Computed values

| Crystal | Symmetry | Method | V/N [Å3/atom] |
|---|---|---|---|
| CsYS2 | R-3m, rhombohedral | vdW-DF3-opt2 | 28.3 |